Within harmonic transition-state theory on r2SCAN+rVV10//rev-vdW-DF2, the reaction Mo(CH2CHCH2)Cp(CO)2* → MoCp(CO)2* + CH2CHCH2* on Mo(110) precovered with 9.1 NH per nm² (slab cell with a surface area of 1.75 nm²) (remark: the same calculation in rev-vdW-DF2 missed its lab check on clean surfaces' barriers; the layer has a lower arrangement that the search missed; the layer rearranges into a higher form than its reference, and a lower one may exist; the barrier may be far too high, as the top wasn't joined to the reactant; no saddle, as the path falls straight to the products; may be too fast, as any rise to the separated fragments isn't counted) is found to have a lg(k<sub>fwd</sub>/s⁻¹) at 200 °C of 10.8, a lg(k<sub>fwd</sub>/s⁻¹) at 300 °C of 11.2, a lg(k<sub>fwd</sub>/s⁻¹) at 400 °C of 11.5 and a log10 of the reactive sticking probability at 300 °C, assuming no blocking by the layer of 0.0.
Within harmonic transition-state theory on rev-vdW-DF2, the O*-driven removal of the hfac ligand from Rh(hfac)* as adsorbed CF<sub>3</sub>C(O)<sub>2</sub>CHC(CF<sub>3</sub>)O on rhodium(100), leaving Rh* (hfac: hexafluoroacetylacetonate) (remark: this method missed its lab check on barriers; a bond is so stretched that an adsorbate may be little more than its pieces; the saddle is only one stage's, and another may be higher; the barrier may be too low, as DFT didn't follow the whole path; the barrier may be far too high, as the path may not begin at the reactant's lowest pose; DFT didn't follow the whole path) is found to have a log10 of the forward rate constant in site⁻¹ s⁻¹ at 200 °C and unit coverages of -3.5, a log10 of the forward rate constant in site⁻¹ s⁻¹ at 300 °C and unit coverages of -0.8 and a log10 of the forward rate constant in site⁻¹ s⁻¹ at 400 °C and unit coverages of 1.1.
Within harmonic transition-state theory on optB88-vdW//rev-vdW-DF2, BH<sub>2</sub>OC(CF<sub>3</sub>)(CHC(CF<sub>3</sub>)(O))(ads) → BHOC(CF<sub>3</sub>)(CHC(CF<sub>3</sub>)(O))(ads) + H(ads) on Ru(0001) (remark: the same calculation in rev-vdW-DF2 missed its lab check on barriers; a lower, chelated state may have been missed; DFT didn't follow the whole path) is found to have a lg(k<sub>fwd</sub>/s⁻¹) at 200 °C of 11.7, a lg(k<sub>fwd</sub>/s⁻¹) at 300 °C of 11.8 and a lg(k<sub>fwd</sub>/s⁻¹) at 400 °C of 11.9.
the reaction AlH2(N(CH3)2)* → AlH2* + N(CH3)2* on Al/Cu-terminated η2-CuAl(001) (axes b < c < a) was studied in harmonic transition-state theory on RPBE//rev-vdW-DF2, where its lg(k<sub>fwd</sub>/s⁻¹) at 200 °C equals 2.9, its lg(k<sub>fwd</sub>/s⁻¹) at 300 °C equals 4.7, its lg(k<sub>fwd</sub>/s⁻¹) at 400 °C equals 6.0, its log₁₀(k_−1/s⁻¹), reverse step, per site with θ = 1 for each reacting adsorbate, T = 300 °C equals 7.9 and its log₁₀ of the surface reaction probability per collision from the gas phase at 300 °C equals -0.4.
Si<sub>3</sub>H<sub>8</sub>* → SiH<sub>3</sub>SiH<sub>2</sub>SiH<sub>2</sub>* + H* on F-precovered, Si-terminated NbSi<sub>2</sub>(10-12) (16.3 F/nm²) (slab cell with a surface area of 1.53 nm²) was studied in harmonic transition-state theory on optB88-vdW//rev-vdW-DF2 (remark: the same calculation in rev-vdW-DF2 missed its lab check on clean surfaces' barriers; the surface itself rearranges; the layer rearranges into a lower form than its reference; it may split as it lands; the layer has a lower arrangement that the search missed; the barrier may be far too high, as the path may not begin at the reactant's lowest pose; counts from the reactant's rearranged layer; the top may be too high, as its layer is in a higher form than the reactant's; may include a further rebuilding of the surface), where its lg(k<sub>fwd</sub>/s⁻¹) at 200 °C equals -9.9, its lg(k<sub>fwd</sub>/s⁻¹) at 300 °C equals -5.9 and its lg(k<sub>fwd</sub>/s⁻¹) at 400 °C equals -3.1.
the reaction ZrCl3* → ZrCl2* + Cl* on Al-terminated D023-ZrAl3(110) was studied in harmonic transition-state theory on rev-vdW-DF2 (remark: this method missed its lab check on barriers), where its lg(k<sub>fwd</sub>/s⁻¹) at 200 °C equals 8.4, its lg(k<sub>fwd</sub>/s⁻¹) at 300 °C equals 9.1, its lg(k<sub>fwd</sub>/s⁻¹) at 400 °C equals 9.6 and its log₁₀(k_−1/s⁻¹), reverse step, per site with θ = 1 for each reacting adsorbate, T = 300 °C equals 7.3.
Within harmonic transition-state theory on rev-vdW-DF2, the reaction Ir(EtCp)(CO)2* → Ir(cyclo[C(CHCH3)CHCHCHCH])(CO)2* + H* on Ir(111) (remark: this method missed its lab check on barriers; an adsorbate's ring lies on the surface, and has nearly left its metal) is found to have a lg(k<sub>fwd</sub>/s⁻¹) at 200 °C of 8.7, a lg(k<sub>fwd</sub>/s⁻¹) at 300 °C of 9.5, a lg(k<sub>fwd</sub>/s⁻¹) at 400 °C of 10.0 and a log₁₀(k_−1/s⁻¹), reverse step, per site with θ = 1 for each reacting adsorbate, T = 300 °C of 3.3.
surface decomposition of CH<sub>3</sub>C(CH<sub>3</sub>)N* to CH<sub>3</sub>C(CH<sub>2</sub>)N* + H* on the Al termination of NiAl(100) was studied in harmonic transition-state theory on rev-vdW-DF2 (remark: this method missed its lab check on barriers), where its lg(k<sub>fwd</sub>/s⁻¹) at 200 °C equals 3.7, its lg(k<sub>fwd</sub>/s⁻¹) at 300 °C equals 5.1, its lg(k<sub>fwd</sub>/s⁻¹) at 400 °C equals 6.1 and its log₁₀(k_−1/s⁻¹), reverse step, per site with θ = 1 for each reacting adsorbate, T = 300 °C equals 1.7.
the transfer of one chlorine atom from Al(CH<sub>3</sub>)<sub>2</sub>Cl* to the surface, leaving Al(CH<sub>3</sub>)<sub>2</sub>*, on Al/Co-terminated CoAl(110) at an initial coverage of 14.3 Al* per nm² (slab cell with a surface area of 0.91 nm²) was studied in harmonic transition-state theory on RPBE//rev-vdW-DF2 (remark: it may split as it lands; further bonds break past the saddle), where its lg(k<sub>fwd</sub>/s⁻¹) at 200 °C equals 11.1, its lg(k<sub>fwd</sub>/s⁻¹) at 300 °C equals 11.4 and its lg(k<sub>fwd</sub>/s⁻¹) at 400 °C equals 11.7.
Within harmonic transition-state theory on rev-vdW-DF2, the surface reaction cyclo[CH(O)CH<sub>2</sub>CH<sub>2</sub>CHCHCH<sub>2</sub>CH<sub>2</sub>CH](ads) → cyclo[C(O)CH<sub>2</sub>CH<sub>2</sub>CHCHCH<sub>2</sub>CH<sub>2</sub>CH](ads) + H(ads) on Pt(111) (remark: this method missed its lab check on barriers; the barrier may be far too high, as the top wasn't joined to the reactant; no saddle, as the path falls straight to the products) is found to have a lg(k<sub>fwd</sub>/s⁻¹) at 200 °C of 11.3, a lg(k<sub>fwd</sub>/s⁻¹) at 300 °C of 11.7, a lg(k<sub>fwd</sub>/s⁻¹) at 400 °C of 12.0 and a log₁₀(k_−1/s⁻¹), reverse step, per site with θ = 1 for each reacting adsorbate, T = 300 °C of 2.7.
Within harmonic transition-state theory on r2SCAN+rVV10//rev-vdW-DF2, the reaction AlH(CH3)2* → Al(CH3)2* + H* on Al-terminated Ni2Al3(10-11) (remark: the same calculation in rev-vdW-DF2 missed its lab check on barriers) is found to have a lg(k<sub>fwd</sub>/s⁻¹) at 200 °C of 6.9, a lg(k<sub>fwd</sub>/s⁻¹) at 300 °C of 7.8, a lg(k<sub>fwd</sub>/s⁻¹) at 400 °C of 8.4, a log₁₀(k_−1/s⁻¹), reverse step, per site with θ = 1 for each reacting adsorbate, T = 300 °C of 7.3 and a log₁₀ of the surface reaction probability per collision from the gas phase at 300 °C of 0.0.
cyclo[CH(SiI<sub>2</sub>)CHCHCHCH]* → cyclo[CH(SiI)CHCHCHCH]* + I* on the Si/Ti-terminated C54-TiSi<sub>2</sub>(131) surface (axes a < b < c) was studied in harmonic transition-state theory on RPBE//rev-vdW-DF2, where its lg(k<sub>fwd</sub>/s⁻¹) at 200 °C equals 9.0, its lg(k<sub>fwd</sub>/s⁻¹) at 300 °C equals 9.5, its lg(k<sub>fwd</sub>/s⁻¹) at 400 °C equals 9.9 and its log₁₀(k_−1/s⁻¹), reverse step, per site with θ = 1 for each reacting adsorbate, T = 300 °C equals 3.6.
Within harmonic transition-state theory on rev-vdW-DF2, Ni(CH<sub>2</sub>CHCH<sub>2</sub>)(CH<sub>2</sub>CHCH)* → Ni(CH<sub>2</sub>CHCH<sub>2</sub>)* + CH<sub>2</sub>CHCH* on the Ni/Si-terminated NiSi(010) surface (b < a < c) (remark: this method missed its lab check on barriers) is found to have a lg(k<sub>fwd</sub>/s⁻¹) at 200 °C of 6.8, a lg(k<sub>fwd</sub>/s⁻¹) at 300 °C of 7.9, a lg(k<sub>fwd</sub>/s⁻¹) at 400 °C of 8.6 and a log₁₀(k_−1/s⁻¹), reverse step, per site with θ = 1 for each reacting adsorbate, T = 300 °C of 0.2.
Within harmonic transition-state theory on r2SCAN+rVV10//rev-vdW-DF2, dissociation of adsorbed Pt(PF<sub>3</sub>) into adsorbed Pt and adsorbed PF<sub>3</sub> on Si-terminated PtSi(011) (axes b < a < c) precovered with 10.1 Si atoms/nm² (slab cell with a surface area of 1.58 nm²) (remark: the same calculation in rev-vdW-DF2 missed its lab check on clean surfaces' barriers; the saddle has no imaginary mode on a rigid slab) is found to have a lg(k<sub>fwd</sub>/s⁻¹) at 200 °C of -5.4, a lg(k<sub>fwd</sub>/s⁻¹) at 300 °C of -2.1 and a lg(k<sub>fwd</sub>/s⁻¹) at 400 °C of 0.3.
Within harmonic transition-state theory on optB88-vdW//rev-vdW-DF2, the reaction Sc(Me-amd)Cp2* → Sc(CH3NC(CH3)NCH2)Cp2* + H* on Al/Sc-terminated Al3Sc(111) precovered with 2.0 Me-amd per nm² (2.03 nm² cell, Me-amd: N,N'-dimethylacetamidinate) (remark: the same calculation in rev-vdW-DF2 missed its lab check on clean surfaces' barriers; may be too fast, as any rise to the separated fragments isn't counted) is found to have a lg(k<sub>fwd</sub>/s⁻¹) at 200 °C of 1.7, a lg(k<sub>fwd</sub>/s⁻¹) at 300 °C of 3.5, a lg(k<sub>fwd</sub>/s⁻¹) at 400 °C of 4.8 and a log10 of the reactive sticking probability at 300 °C, assuming no blocking by the layer of -5.9.
Within harmonic transition-state theory on RPBE//rev-vdW-DF2, the reaction TiCpCl3* → TiCl3* + (Cp)* on Al-terminated γ-TiAl(110) precovered with 6.6 H per nm² (slab cell with a surface area of 1.37 nm²) (remark: the layer rearranges into a lower form than its reference; counts from the reactant's rearranged layer; the top may be too high, as its layer is in a higher form than the reactant's; DFT didn't follow the whole path; may be too fast, as any rise to the separated fragments isn't counted) is found to have a lg(k<sub>fwd</sub>/s⁻¹) at 200 °C of -0.7, a lg(k<sub>fwd</sub>/s⁻¹) at 300 °C of 1.7 and a lg(k<sub>fwd</sub>/s⁻¹) at 400 °C of 3.3.
the reaction RuCl* → Ru* + Cl* on Al/Ru-terminated RuAl(110) was studied in harmonic transition-state theory on r2SCAN+rVV10//rev-vdW-DF2 (remark: the same calculation in rev-vdW-DF2 missed its lab check on barriers; the slab's lower magnetic state isn't used), where its lg(k<sub>fwd</sub>/s⁻¹) at 200 °C equals 6.5, its lg(k<sub>fwd</sub>/s⁻¹) at 300 °C equals 7.6, its lg(k<sub>fwd</sub>/s⁻¹) at 400 °C equals 8.3 and its log₁₀(k_−1/s⁻¹), reverse step, per site with θ = 1 for each reacting adsorbate, T = 300 °C equals 10.0.
the surface reaction Ta(CH<sub>3</sub>)<sub>3</sub>Cl<sub>2</sub>* + H* ⟶ Ta(CH<sub>3</sub>)<sub>2</sub>Cl<sub>2</sub>* + CH<sub>4</sub>* over Si-terminated TaSi<sub>2</sub>(10-12) with 13.8 nm⁻² of preadsorbed H (slab cell with a surface area of 1.53 nm²) was studied in harmonic transition-state theory on optB88-vdW//rev-vdW-DF2 (remark: the same calculation in rev-vdW-DF2 missed its lab check on clean surfaces' barriers; the surface itself rearranges; the layer rearranges into a higher form than its reference, and a lower one may exist; may be too fast, as any rise to the separated fragments isn't counted), where its log10 of the forward rate constant in site⁻¹ s⁻¹ at 200 °C and unit coverages equals -3.1, its log10 of the forward rate constant in site⁻¹ s⁻¹ at 300 °C and unit coverages equals -0.5 and its log10 of the forward rate constant in site⁻¹ s⁻¹ at 400 °C and unit coverages equals 1.4.
Within harmonic transition-state theory on rev-vdW-DF2, the reaction Cu(hfac)(cod)* + H* → Cu(cod)* + Hhfac* on Al-terminated θ-CuAl2(001) precovered with 13.7 H per nm² (1.83 nm² cell, Hhfac: hexafluoroacetylacetone (enol), cod: 1,5-cyclooctadiene, hfac: hexafluoroacetylacetonate) (remark: this method missed its lab check on clean surfaces' barriers; the surface itself rearranges; the layer rearranges into a higher form than its reference, and a lower one may exist; an adsorbed state may be short-lived; it may split as it lands; may include a further rebuilding of the surface; only an estimate, as no saddle converged; may be too fast, as any rise to the separated fragments isn't counted) is found to have a log10 of the forward rate constant in site⁻¹ s⁻¹ at 200 °C and unit coverages of -8.2, a log10 of the forward rate constant in site⁻¹ s⁻¹ at 300 °C and unit coverages of -4.4 and a log10 of the forward rate constant in site⁻¹ s⁻¹ at 400 °C and unit coverages of -1.8.
Within harmonic transition-state theory on RPBE//rev-vdW-DF2, the reaction CH3CH(CH3)OH* → CH3CH(CH3)O* + H* on Co(0001) is found to have a lg(k<sub>fwd</sub>/s⁻¹) at 200 °C of 4.5, a lg(k<sub>fwd</sub>/s⁻¹) at 300 °C of 6.0, a lg(k<sub>fwd</sub>/s⁻¹) at 400 °C of 7.0, a log₁₀(k_−1/s⁻¹), reverse step, per site with θ = 1 for each reacting adsorbate, T = 300 °C of 1.3 and a log₁₀ of the surface reaction probability per collision from the gas phase at 300 °C of -11.6.
the reaction SiH4* + F* → SiH3* + HF* on Si-terminated IrSi(011) (axes b < a < c) precovered with 5.1 F per nm² (slab cell with a surface area of 1.57 nm²) was studied in harmonic transition-state theory on RPBE//rev-vdW-DF2 (remark: an adsorbed state may be short-lived; it may split as it lands; the surface itself rearranges; the layer rearranges into a higher form than its reference, and a lower one may exist; the barrier may be too high, as the path starts above the reactants' lowest state; DFT didn't follow the whole path), where its log10 of the forward rate constant in site⁻¹ s⁻¹ at 200 °C and unit coverages equals -1.2, its log10 of the forward rate constant in site⁻¹ s⁻¹ at 300 °C and unit coverages equals 1.1 and its log10 of the forward rate constant in site⁻¹ s⁻¹ at 400 °C and unit coverages equals 2.7.